Simulation summary

[r²SCAN+rVV10] Cl2 adsorbed on the clean GaAs(110) surface, adsorbed as the whole molecule, 0.74 per square nanometre (remark: at best metastable, as a reacted form is lower in r2SCAN+rVV10): E_def(surface) = 0.14 eV, ΔE_def of the adsorbate = 0.55 eV, interaction energy between the distorted adsorbate and distorted surface = -1.39 eV, nonlocal correlation contribution to the adsorption energy (dispersion) = -0.19 eV, adsorption-induced change in zero-point energy = 0.01 eV, largest harmonic wavenumber of the adsorbed species = 262 1/cm
[HSE06] SiO2 on 4H-SiC(0001) and (000-1) (model 3), C atom (bonded to 3 Si at 1.87 to 2.00 Å and 1 P at 1.90 Å; bonded to the added P; 1.3 Å into the 4H-SiC from the interface at the Si face (0001) of 4H-SiC) at a Si dangling bond (backed by three C) with P in place of the Si (charge 0; 0.5 Å into the 4H-SiC from the interface at the Si face (0001) of 4H-SiC) in a stack (remark: one small model of the interface): IAO atomic charge of carbon in the electronic ground state = -0.93 e
[HSE06 on r²SCAN geometries] a-In–Ga–Zn–O with cation ratio In:Ga:Zn = 3:1:1, O atom (neighbours Zn at 1.84 Å (which has 4 O), Ga at 1.87 Å (4 O), In at 2.16 Å (6 O); 2.16 Å from the defect) at an O vacancy (charge +2; the missing O was bonded to 1 In, 1 Ga and 1 Zn; nearest metals In at 2.1 Å, Ga at 2.1 Å, Zn at 2.4 Å, In at 3.2 Å and Ga at 3.3 Å) (remark: such values missed their lab check; a learned potential made the glass): ¹⁷O C_Q = 4.13 MHz, quadrupolar asymmetry parameter ηQ = 0.69
[harmonic transition-state theory on RPBE//rev-vdW-DF2] Langmuir–Hinshelwood step RhCl(CO)2* + O* → RhCl(CO)* + CO2* on the (111) surface of Rh precovered with 9.9 O per nm², cell cross-section 1.01 nm^2 (remark: the layer rearranges into a higher form than its reference, and a lower one may exist; the search may have missed a lower arrangement of the layer; the barrier may be too low, as DFT didn't follow the whole path; DFT didn't follow the whole path; may be too fast, as any rise to the separated fragments isn't counted): base-10 logarithm of the per-site forward rate constant in s⁻¹ at 200 °C and unit coverages = -1.8, base-10 logarithm of the per-site forward rate constant in s⁻¹ at 300 °C and unit coverages = 0.8, base-10 logarithm of the per-site forward rate constant in s⁻¹ at 400 °C and unit coverages = 2.6
[r²SCAN+rVV10] hydroxylated bixbyite In2O3(111), with 3.4 bridging OH per nm², O atom (in CH4InO; bonded to H and In; accepting an H bond from O) of the adsorbed product of the step O-InMe2* + H2O → O-InMe(OH)* + CH4 (earlier: InMe3 binds at O-H and loses Me as CH4), coverage 0.56 per nm² (remark: the product may have lower forms): interatomic distance between bonded O and H atoms = 0.96 Å, interatomic distance between bonded O and In atoms = 2.07 Å, H-to-acceptor distance in the hydrogen bond received from oxygen = 1.73 Å, height along the surface normal, measured from the adsorbate-free slab's topmost heavy atom = 1.9 Å
[r²SCAN+rVV10] H-covered Si(001)-(2×1) with rebonded SB step edges, apart from the reacting sites, reaction SiH2Cl2(g) → SiH2Cl* + Cl* (dissociative adsorption) at two neighbouring rebonded atoms at a step's foot (bare Si and bare Si), periodic surface cell, 4.73 nm²: ZPE shift of the forward reaction barrier, from the adsorbed state = -0.02 eV, difference in zero-point energy between the transition state and the separated reactants = -0.01 eV, change in the pre-reaction adsorption energy on including ZPE = 0.01 eV, difference in zero-point energy between the product and the separated reactants (product minus reactants) = 0.02 eV
[HSE06] Si2N2O (space group Cmc2_1), Ni_Si center, charge -1, spin 3/2, about C1 symmetry, nucleus: Ni with 1 O at 1.78 Å and 3 N at 1.87 to 1.88 Å, part of the defect and with the most spin (remark: not checked against measurements): eQV_zz/h for ⁶¹Ni = 22.7 MHz, electric field gradient asymmetry parameter = 0.28
[r²SCAN with semicore states] amorphous In-Zn mixed oxide with a molar In-to-Zn ratio of 2:1, Zn atom (bonded to 4 O at 1.90 to 2.00 Å), quenched structure 3, no defects (remark: such values missed their lab check; a learned potential made the glass): zinc-67 quadrupolar coupling C_Q = 21.4 MHz
[r²SCAN] a-In–Ga–Zn–O with cation ratio In:Ga:Zn = 2:1:2, In atom (bonded to 5 O; 3.56 Å from the defect) at an O vacancy holding one H (charge -1; as H on metal; the missing O was bonded to 1 Ga and 3 Zn; nearest metals Zn at 1.7 Å, Ga at 2.1 Å, Zn at 2.5 Å, Zn at 2.8 Å and In at 2.8 Å) (remark: not checked against measurements; a learned potential made the glass; it may ionize in a larger cell; metals trap two of the electrons, and in HSE06 such forms are almost never as stable as charge +1; without the cell's charged background, about 0.2 eV higher per unit of positive charge; with the core hole its sign may differ): In 1s binding energy shift in the initial-state approximation, relative to the In mean in the pristine film = 0.32 eV, In 1s binding energy shift in the initial-state approximation, relative to the same atom without the defect = 0.08 eV
[CCSD(T)//ωB97X-D3(BJ)] gaseous Mo(PMe3), name: (trimethylphosphine)molybdenum (remark: not checked against measurements): E(neutral) − E(anion) at the optimised anion geometry (weakly bound fragments) = 0.85 eV
[r²SCAN on HSE06 geometries] 2H-AlN, Mg_Al–Va_N pair, charge -1, spin 1/2, about Cs symmetry, nucleus: N with 4 Al at 1.87 to 1.91 Å, 4.87 Å from the atom with the most spin, mean of 2 alike: e²Qq/h (¹⁴N) = -0.09 MHz, net spin within the atom's Voronoi cell = 0.048 electrons
[optB86b-vdW on r²SCAN geometries] TaN (space group P-62m), Re on Ta's site, the lowest of the inequivalent sites, rich limits set by the pure elements or spontaneous vacancies, ignoring other compounds (remark: not checked against measurements; may not be converged with the cell's size): dissolution energy of Re from bulk Re (Ta-rich) = 3.16 eV, dissolution energy of Re from bulk Re (N-rich) = 0.48 eV